* amorphous InGaZnO_x (In/Ga/Zn molar ratio 1/1/4), Zn atom (bonded to 4 O; to 5 O without the defect; 3.60 Å from the defect) at interstitial H (charge -1; as H on metal; nearest metals Zn at 1.6 Å, Zn at 1.7 Å, Ga at 3.0 Å, Ga at 3.1 Å and Zn at 3.6 Å): r2SCAN (remark: such values missed their lab check; a learned potential made the glass; usually not the lowest form at this charge) quadrupole coupling C_Q of ⁶⁷Zn 22.7 MHz, field-gradient asymmetry η 0.57
* amorphous InGaZnO_x (In/Ga/Zn molar ratio 1/3/6), Zn atom (bonded to 4 O; 2.73 Å from the defect) at interstitial H (charge +1; as a hydroxyl; nearest metals Ga at 2.2 Å, Zn at 2.3 Å, Zn at 2.3 Å, Zn at 2.7 Å and Zn at 2.8 Å): HSE06 on r²SCAN geometries (remark: such values missed their lab check; a learned potential made the glass; includes a lasting rearrangement of the glass) quadrupole coupling C_Q of ⁶⁷Zn 24.2 MHz